Computed values

Calculations on BaMg6Ag2Au2 (space group Amm2) with HSE06 (remark: doubtful: it includes the strain energy of another functional's geometry) yield an E_mix (ref. BaMg6Ag4 and BaMg6Au4, both P-6m2) of -12.73 meV/atom.